First-principles data

Compound  Symmetry  Case  Functional  Remark  Frequency of the lowest Γ-point optical mode (negative values denote imaginary frequencies) [cm^-1]
trigonal Ge2Sn4Se5Te  No. 156  -  PET-OMAD-S (machine-learned potential)  -  23.81
orthorhombic CoCuAl2  No. 67  -  PET-OMat-S (machine-learned potential)  -  108.4
orthorhombic Bi2SbSe4  No. 74  -  HSE06 hybrid DFT  -  -104.6
ZrCu4Mg  F-43m  -  HSE06 hybrid DFT  -  106.9
tetragonal MnPd2Ni  No. 123  -  DFT-LDA  not the ground state  102.8
trigonal LiHf2Cl6  No. 162  -  DFT-LDA  -  -87.73
trigonal SnCd3STe3  No. 156  -  PET-OMat-S (machine-learned potential)  -  23.85
monoclinic C10H8Br2Fe  No. 4  at 3 GPa  r2SCAN+D3(BJ)  -  46.10